First-principles data

Formula	Symmetry	System	Method	Remark	Result
a-SiO2 (4.1 OH/nm²)	-	MoOCl4 adsorbed, cell footprint 1.45 nm²	rev-vdW-DF2//r2SCAN+rVV10	not checked against measurements; one patch of a glass that a learned potential made; the slab has a lower form	molecular ΔE_ads (negative for binding) -0.78 eV
process RuO2Br(g) + e⁻ → RuO2(g) + Br⁺(g) + 2e⁻	-	-	ωB97M-V//ωB97X-D3(BJ)	not checked against measurements	thermochemical threshold at 0 K 14.16 eV
aluminium nitride	-	V_Al–Y_Al center, overall spin moment 2 μB when the defect charge is -1, 1 μB when it is -2, metastable arrangement when it is -1	HSE06	other motions may carry the capture; the carrier moves to other atoms on the way, and a lower barrier may exist; such barriers missed their lab check, and real ones can be far lower	nonradiative hole capture barrier in the Marcus approximation, charge state -2 before capture 0.73 eV
a-Al2O3 (7.2 OH/nm²)	-	Mo(CO)6 adsorbed on a full inhibitor layer of ethanol (bound by EtOH + OH* → C2H5O* + H2O; 5.4 per nm²), less one molecule per cell,, cell footprint 1.11 nm²	transition-state theory on rev-vdW-DF2//r2SCAN+rVV10	not checked against measurements; one patch of a glass that a learned potential made; the slab has a lower form; with estimated vibrations	molecular desorption activation energy from the local Arrhenius slope at 250 °C 0.54 eV; log10[k_des,mol (s⁻¹)] at 150 °C 10.8; log10[k_des,mol (s⁻¹)] at 250 °C 12.0; log10[k_des,mol (s⁻¹)] at 350 °C 12.9
isolated Ag atom on a suspended pristine 1T-PtS2 monolayer	-	in its adsorbed configuration	r2SCAN+rVV10	this method missed its lab check	d⊥ from the sheet mid-plane 2.95 Å
Al vacancy on Al/Pt-terminated fluorite PtAl2(110)	-	ideal bulk termination	PBEsol + transition-state theory with r2SCAN vibrations	the same calculation in r2SCAN missed its lab check on pure metals' adatoms; this ideal face wouldn't be stable in equilibrium	log10 D of the defect itself, not weighted by its concentration, in cm²/s at 300 °C across [-110] -8.3; log10 [δ_sD_s (cm³/s)] across [-110], 100 °C, stoichiometric compound -34.8; log10 [δ_sD_s (cm³/s)] across [-110], 300 °C, stoichiometric compound -25.9; log10 [δ_sD_s (cm³/s)] across [-110], 400 °C, stoichiometric compound -23.4
dissociative electron attachment to gas-phase SiH2ClBr yielding Cl⁻ and SiH2Br	-	-	r2SCAN-D4//ωB97X-D3(BJ)	not checked against measurements	thermochemical threshold at 0 K 0.98 eV
elemental silicon	Fd-3m	Al_Si at the ISF on the (111) plane, q = -1	r2SCAN (VASP)	-	net atomic charge of Al from Bader analysis, site nearest the fault plane 1.9 e; d_min(Al–Si) at the site closest to the fault plane 2.419 Å; off-site shift Δr(Al) at the site closest to the fault 0.00 Å; Bader charge of Al far from the fault 1.9 e; distance from Al to its nearest Si neighbor in the bulk-like region far from the fault 2.412 Å; off-center displacement of Al far from the fault 0.00 Å
amorphous indium gallium zinc oxide with an atomic ratio of In:Ga:Zn = 5:1:3	-	O atom (neighbours Zn at 1.93 Å (which has 3 O), In at 2.07 Å (4 O), In at 2.10 Å (6 O); 2.83 Å from the defect) at an O vacancy holding one H (charge -1; as H on metal; the missing O was bonded to 3 In and 1 Zn; nearest metals In at 1.9 Å, Zn at 2.3 Å, In at 2.3 Å, In at 2.5 Å and In at 3.7 Å)	r2SCAN ΔSCF	not checked against measurements; a learned potential made the glass; it may ionize in a larger cell; metals trap two of the electrons, and in HSE06 such forms are almost never as stable as charge +1; without the cell's charged background, about 0.2 eV higher per unit of positive charge	O 1s core-level shift (CLS) from the mean O binding energy in the pristine film -0.76 eV
freestanding ZrO2 membrane with (111) faces and 5 cation layers, derived from the polar oIII polymorph (Pca2_1)	-	polar c axis, coverage of 3 H2O per 46 Å² on each face	r2SCAN+rVV10	this method missed its lab check; includes the effect of the field from its faces' net charge	ΔE per adsorbed H2O with respect to the clean film (negative when adsorption is favored) -1.396 eV
Ag3BO3	R32	r2SCAN structure	LAK + Boltzmann transport with a constant mean free path	the same calculation in r2SCAN missed its lab check; its Fermi surface is small, so slight doping could change this greatly; the lattice has imaginary phonons at 295 K in one or more functionals	nH(295 K) from the magnitude of the mean Hall coefficient 0.201 ×10²² cm⁻³; Hall mobility at 295 K normalized to a 1 nm mean free path 1.85 cm²/(V s)
Ag at the Σ3 (112)[1-10] symmetric tilt grain boundary in bcc Mo	-	one solute atom per 0.73 nm²	RPBE	only its sign in r2SCAN was checked against measurements	change in ideal work of separation per segregant atom, Rice-Wang thermodynamic model, segregant at its most favourable site on either fracture surface (negative if embrittling) -1.98 eV
InP	F-43m	intrinsic stacking fault on (111), under 2% tensile biaxial strain in the plane, repeated every 47 Å	HSE06 on r2SCAN geometries	not checked against measurements	computed reference band gap, defect-free bulk 1.043 eV
low-density non-crystalline InGaZnO4 (mass density 5.24 g/cm³)	-	O atom (neighbours Ga at 1.84 Å (which has 4 O), Zn at 1.88 Å (3 O), In at 2.15 Å (5 O); 2.98 Å from the defect) at an O vacancy (charge +2; the missing O was bonded to 1 In, 1 Ga and 1 Zn; nearest metals In at 2.2 Å, Zn at 2.2 Å, Ga at 2.8 Å, Zn at 3.1 Å and In at 3.5 Å)	HSE06 ΔSCF on r2SCAN geometries	not checked against measurements; a learned potential made the glass; includes a lasting rearrangement of the glass; without the cell's charged background, about 0.2 eV higher per unit of positive charge	O 1s core-level shift (CLS) from the mean O binding energy in the pristine film 0.48 eV
reaction cyclo[CH2CH2CHCHCH]* → CpH* + H* on Si/Ti-terminated C54-TiSi2(131) (axes a < b < c)	-	-	optB88-vdW//rev-vdW-DF2	the same calculation in rev-vdW-DF2 missed its lab check	Ea from the adsorbed reactant 0.51 eV
beta-trisilicon tetranitride	-	point defect As_Si, total spin moment of 0 μB in the -1 charge state and 1 μB in the -2 charge state	r²SCAN	it has rearranged away from the named sites; one charge is never the lowest (negative U); the carrier changes its orbital on the way; from an extrapolated curve; such barriers missed their lab check, and real ones can be far lower	classical e⁻ capture barrier (CCD curve crossing, q_initial = -1) 0.12 eV